{"compound": "monoclinic HfO2", "space_group": "P21/c", "system": "Y on Hf's site next to a vacancy of O, in its lowest form at each charge", "method": "r2SCAN", "remark": "not checked against measurements", "lowest principal value of the elastic dipole (positive if it expands the crystal) (charge -1, Fermi level at the valence band top) [eV]": 2.4, "middle principal value of the elastic dipole (positive if it expands the crystal) (charge -1, Fermi level at the valence band top) [eV]": 5.6, "highest principal value of the elastic dipole (positive if it expands the crystal) (charge -1, Fermi level at the valence band top) [eV]": 11.2}
{"compound": "diamond cubic Si", "system": "complex formed by selenium on a lattice site and sulfur on a lattice site, charge +1, spin 1/2, about C3v symmetry, nucleus: S with 3 Si at 2.29 Å, part of the defect, 2.29 Å from the atom with the most spin", "method": "HSE06", "remark": "probably depends on the cell's size; sensitive to the k-mesh; the isotropic part lacks core polarization", "principal ³³S hyperfine value (smallest in size) [MHz]": 116, "principal ³³S hyperfine value (middle in size) [MHz]": 116, "principal ³³S hyperfine value (largest in size) [MHz]": 119}
{"compound": "the reaction Ta(HI)NI3* → TaNI3* + HI* on N-terminated ε-TaN(10-11)", "method": "optB88-vdW//rev-vdW-DF2", "remark": "the same calculation in rev-vdW-DF2 missed its lab check; only an estimate, as no saddle converged", "activation barrier from the adsorbed reactant [eV]": 0.60}
{"compound": "Fe_5 on ML 1T-PtSe2", "system": "lowest flat-lying form", "method": "r2SCAN+rVV10", "remark": "the flat form isn't level", "shortest Fe-Fe distance within the cluster [Å]": 2.32, "shortest distance to a surface Se atom [Å]": 2.39, "net Bader charge on the cluster [e]": 1.64, "net Hirshfeld spin moment on the cluster [μB]": 16.1, "adhesion energy against the free cluster frozen in this shape (positive if bound) [eV]": 5.19}
{"compound": "[VO(H3SiO4)(H2O)4]⁺ dissolved in water", "system": "distorted octahedral, doublet, ligand bound by 1 O, protonated at O ×3; ligand, in any protonation state: silicate", "method": "ωB97M-V/SMD//B3LYP-D4 with no outer waters", "HOMO energy [eV]": -9.964, "LUMO energy (may be a diffuse state) [eV]": 0.255, "continuum solvation energy [kJ/mol]": -374.5, "dipole moment (about the center of mass) [D]": 15.05}
{"compound": "HfZrO4", "space_group": "#7", "system": "complex formed by a hydrogen interstitial defect and a tungsten-on-hafnium substitution, polar orthorhombic phase, Hf and Zr in alternate (001) planes, charge +1, spin 1, about C1 symmetry, nucleus: Hf with 7 O at 2.04 to 2.24 Å, 3.42 Å from the atom with the most spin", "method": "HSE06", "remark": "hardly checked against measurements for such a metal; the isotropic part lacks core polarization", "principal ¹⁷⁷Hf hyperfine value (smallest in size) [MHz]": 8.49, "principal ¹⁷⁷Hf hyperfine value (middle in size) [MHz]": 8.98, "principal ¹⁷⁷Hf hyperfine value (largest in size) [MHz]": 9.98}
{"compound": "subsurface interstitial H in stepped Rh(211)", "system": "the most weakly bound atom of an adsorbed layer of 15.5 H atoms/nm² (11 per cell), with the others left on the surface, most stable site up to 2.15 Å deep", "method": "RPBE on rescaled rev-vdW-DF2 geometries", "remark": "the same calculation in rev-vdW-DF2 missed its lab check on pure metals", "energy relative to H on the surface [eV]": 0.50}
{"compound": "otherwise hydrogen-passivated Si0.25Ge0.75(001)-2×1 surface", "system": "band of the antisymmetric stretch of H bonded to B and Si (mixed with the symmetric stretch of H bonded to B and Si; one mode per cell) at the reacting site after the step B2H6(g) → BH3* + BH3(g) (at the two atoms of one dimer (bare Si and bare Si)), 2.5 nm² cell", "method": "r2SCAN+rVV10", "remark": "the product may have lower forms", "harmonic wavenumber [cm-1]": 1267, "harmonic wavenumber with D in place of H [cm-1]": 899}
{"compound": "HfN", "space_group": "#225", "system": "tungsten atoms randomly occupying hafnium lattice sites, 12.0 per 100 lattice sites, or 24% of the Hf sites", "method": "LDA on PBEsol geometries", "density of states at the Fermi level [states/(eV atom)]": 0.26}
{"compound": "the aqueous cleavage of the Si-O bond of Si(OH)3-OSi(OH)3 (a cluster model of SiO2) by HF", "system": "4 further explicit waters, etchant at 1 mol/L, associative path", "method": "ωB97M-V/C-PCM//B3LYP-D4", "remark": "this method missed its lab check", "Gibbs energy of the product complex relative to the separated reactants (25 °C) [kJ/mol]": 2.8}
{"compound": "the aqueous cleavage of the Si-O bond of Si(NH2)(OH)2-OSiH3 (a cluster model of silicon oxynitride) by HF with H3PO4", "system": "3 further explicit waters, etchant at 1 mol/L, its parts already together, associative path", "method": "ωB97M-V/SMD//B3LYP-D4", "remark": "this method missed its lab check", "Gibbs energy of the reactant complex relative to the separated reactants (25 °C) [kJ/mol]": -2.0, "Gibbs energy of the first transition state relative to the separated reactants (Si-F forms, 25 °C) [kJ/mol]": 19.9, "Gibbs energy of the intermediate relative to the separated reactants (adduct, 25 °C) [kJ/mol]": -29.7, "Gibbs energy of the second transition state relative to the separated reactants (Si-O breaks and 2 H transfers, 25 °C) [kJ/mol]": 17.2, "Gibbs energy of the product complex relative to the separated reactants (25 °C) [kJ/mol]": 13.3}
{"compound": "amorphous In-Ga mixed oxide with a molar In-to-Ga ratio of 1:5", "system": "O atom (bonded to 1 In and 2 Ga; 3.68 Å from the defect) at an O vacancy (charge 0; the missing O was bonded to 3 Ga; nearest metals Ga at 1.9 Å, Ga at 2.2 Å, Ga at 2.4 Å, Ga at 2.6 Å and Ga at 3.9 Å)", "method": "r2SCAN", "remark": "such values missed their lab check; a learned potential made the glass", "quadrupole coupling C_Q of ¹⁷O [MHz]": -4.03, "field-gradient asymmetry η": 0.53}
{"compound": "GaSb", "space_group": "#216", "system": "in biaxial tension in (100), equal strains in the plane, free along its normal", "method": "r2SCAN", "biaxial modulus (at small strain) [GPa]": 91}
{"compound": "AlN(0001) with F:Al(top) = 3:4", "system": "top Al atom (originally bonded to 3 N and 3 F) carrying 1 OCH3 (the surface has 1 F fewer), 1.33 nm² cell", "method": "r2SCAN+rVV10", "remark": "the polar slab has an unscreened field", "Bader charge of the Al atom [e]": 2.50, "total Bader charge of the ligands [e]": -0.85, "outward displacement of the Al atom [Å]": -0.24, "length of the Al atom's shortest bond to the surface [Å]": 1.86, "number of the Al atom's remaining bonds to the surface": 3}
{"compound": "amorphous In-Ga-Zn-O (In:Ga:Zn = 5:1:3)", "system": "O atom (bonded to 1 In, 1 Ga and 1 Zn; 1.79 Å from the defect) at interstitial H (charge +1; as a hydroxyl; nearest metals Ga at 2.5 Å, In at 2.6 Å, In at 2.6 Å, In at 2.9 Å and In at 3.1 Å)", "method": "r2SCAN", "remark": "such values missed their lab check; a learned potential made the glass", "quadrupole coupling C_Q of ¹⁷O [MHz]": -4.06, "field-gradient asymmetry η": 0.45}
{"compound": "the gas-phase abstraction Al(CH3)2Cl + NH2 → Al(CH2)(CH3)Cl + NH3", "method": "transition-state theory with Eckart tunneling on PBE0-D3(BJ)//ωB97X-D3(BJ)", "remark": "overstated, as the saddle lies below the reactants", "log10 of the rate constant in cm³ molecule⁻¹ s⁻¹ (100 °C, high-pressure limit)": -9.2, "log10 of the rate constant in cm³ molecule⁻¹ s⁻¹ (200 °C, high-pressure limit)": -9.4, "log10 of the rate constant in cm³ molecule⁻¹ s⁻¹ (300 °C, high-pressure limit)": -9.7, "log10 of the rate constant in cm³ molecule⁻¹ s⁻¹ (400 °C, high-pressure limit)": -10.1}
{"compound": "bare WC(0001), ending in W", "system": "ordered monolayer of the amine C8H19N (R-NH2 → RNH2*, R = octyl), 5.47 molecules per nm², 2 per cell", "method": "rev-vdW-DF2", "remark": "this kind of calculation missed its lab check; such tilts were far too large", "mean tilt of the tails from the surface normal [degrees]": 23}
{"compound": "CH3CH2I* → CH3CHI* + H* on Ru(0001) already carrying 2.0 × 10¹⁴ CH2CHCHCH2/cm²", "system": "1.02 nm² cell", "method": "harmonic transition-state theory on rev-vdW-DF2", "remark": "this method missed its lab check on clean surfaces' barriers; any barrier to entering the layer is left out; only an estimate, as no saddle converged; further bonds break past the saddle", "log10 of the reaction probability per collision from the gas (300 °C, if the layer doesn't block it)": -4.0}
{"compound": "Si3N4 on Si(001)", "system": "Si vacancy (charge -1; spin moment 1 μB; 9.3 Å into the Si from the interface; nearest its centre are Si at 0.9 Å, Si at 2.1 Å and Si at 2.2 Å) in a stack", "method": "PBEsol on HSE06 geometries", "remark": "atoms' shifts narrowly missed their lab check; one small model of the interface", "initial-state Si 2p binding-energy shift caused by the defect (one atom 4.2 Å from the defect's centre) [eV]": -0.21}
{"compound": "gaseous ZrF2(NH2)", "system": "name: amidodifluorozirconium", "method": "binary-encounter-Bethe (BEB) theory on G0W0 levels//ωB97X-D3(BJ)", "remark": "not checked against measurements", "peak total electron-impact ionization cross section [Å²]": 9.83, "electron energy at the peak of the ionization cross section [eV]": 88}
{"compound": "amorphous In-Ga-Zn-O (In:Ga:Zn = 2:1:3)", "system": "O atom (bonded to 2 In and 2 Ga; 3.21 Å from the defect) at an O vacancy (charge 0; the missing O was bonded to 1 In and 3 Zn; nearest metals In at 1.4 Å, Zn at 1.9 Å, Zn at 2.0 Å, Zn at 2.2 Å and Zn at 3.2 Å)", "method": "HSE06 on r2SCAN geometries", "remark": "such values missed their lab check; a learned potential made the glass", "quadrupole coupling C_Q of ¹⁷O [MHz]": -3.62}
{"compound": "NbI5 + (CH3)2NNH2 → Nb(CH3N(CH3)NH)I4 + HI (protonolysis, gas phase)", "method": "transition-state theory with Eckart tunneling on PBE0-D3(BJ)//ωB97X-D3(BJ)", "remark": "the same calculation in ωB97M-V missed its lab check on rates; part of the path wasn't followed, so the barrier may be higher; overstated, as the saddle lies below the reactants", "log10 of the rate constant in cm³ molecule⁻¹ s⁻¹ (100 °C, high-pressure limit)": -15.0, "log10 of the rate constant in cm³ molecule⁻¹ s⁻¹ (200 °C, high-pressure limit)": -15.2, "log10 of the rate constant in cm³ molecule⁻¹ s⁻¹ (300 °C, high-pressure limit)": -15.4, "log10 of the rate constant in cm³ molecule⁻¹ s⁻¹ (400 °C, high-pressure limit)": -15.5}
{"compound": "interstitial H near the HfO2/GaAs(110) interface", "system": "6.2 Å into the GaAs from interface 2, the lower (110) face of GaAs against HfO2, bonded to 1 As + 1 Ga at charge +1, bonded to 1 Ga at charge -1, Fermi level at the VBM of GaAs, against H2 molecules", "method": "r2SCAN", "remark": "one site in one model; not checked against measurements", "formation energy (charge 0) [eV]": 1.94, "formation energy (charge -1) [eV]": 2.14}
{"compound": "product complex for the gas-phase protonolysis reaction TaH3Br2 + H2 → TaH4Br + HBr", "system": "singlet", "method": "ωB97X-D3(BJ)", "H-Br distance (bond that the reaction forms) [Å]": 1.43, "H-Br Mayer bond order (bond that the reaction forms)": 0.94}